Crystal	Space group	Theory	Result
Ta₃VNi₈Ga₄ intermetallic	Pm3̄m	DFT-r2SCAN	density 10.97 g/cm³; energy above competing phases 37 meV/atom; cohesive energy 5.17 eV/atom; states at Fermi level 0.57 per eV per atom
NiZrO₃ (nickel zirconium oxide)	Pnma	r2SCAN+U	density 6.27 g/cm³
HfNb₂O₇ (hafnium niobium oxide)	I4mm	r2SCAN+rVV10	density 6.19 g/cm³; energy above competing phases 304 meV/atom; cohesive energy 6.92 eV/atom
Zn₂MoO₅ (zinc molybdenum oxide)	P2₁/c	DFT-r2SCAN	density 4.53 g/cm³; energy above competing phases 68 meV/atom; cohesive energy 4.68 eV/atom
CBi	P-3	r2SCAN+rVV10	density 8.28 g/cm³; energy above competing phases 26 meV/atom; cohesive energy 5.10 eV/atom; states at Fermi level 0.12 per eV per atom
TaNb3N4	P63/mmc	DFT-r2SCAN	density 10.06 g/cm³; energy above competing phases 50 meV/atom; cohesive energy 7.10 eV/atom; states at Fermi level 0.17 per eV per atom
Cu₂Ni₅O₈ (copper nickel oxide)	P4/mnc	r2SCAN+U	density 6.29 g/cm³; energy above competing phases 27 meV/atom
NiW2O7	P1	r2SCAN+U+rVV10	density 6.92 g/cm³; energy above competing phases 174 meV/atom
Fe₂HfO₅ (iron hafnium oxide)	Cmcm	DFT-r2SCAN	density 6.28 g/cm³; energy above competing phases 81 meV/atom; cohesive energy 6.14 eV/atom
GaAlBN₃	Cc	DFT-r2SCAN	density 4.61 g/cm³; energy above competing phases 177 meV/atom; cohesive energy 5.54 eV/atom
Ti₃MnO (titanium manganese oxide)	Pm3̄m	DFT-r2SCAN	density 5.18 g/cm³; energy above competing phases 36 meV/atom; cohesive energy 5.23 eV/atom; states at Fermi level 0.81 per eV per atom
CsCl-type IrGa	-	DFT-r2SCAN	density 15.69 g/cm³; cohesive energy 5.41 eV/atom; states at Fermi level 0.256 per eV per atom